Simulation summary

When a single He atom on a freestanding h-BN monolayer with one B vacancy (at its physisorption site) is calculated with HSE06-D3(BJ) on r2SCAN+rVV10 geometries, the net spin moment is 1 μB, the size of the largest atomic moment that opposes the main one (in its PAW sphere) is 0.57 μB, the size of the largest atomic moment (in its PAW sphere) is 0.62 μB and the theoretical gap between the filled and empty levels at Γ (in a periodic sheet of 71 atoms) is 2.18 eV.